Compound	Space group	Functional	Sliding energy barrier [meV/Å^2]	Interlayer sliding barrier (at the harder gap if there are two) [meV/Å^2]
Lu2CCl2	R-3m	r2SCAN+rVV10	1.12	1.12
As2 Li1 Sn2	R-3m	rev-vdW-DF2	16.24	16.24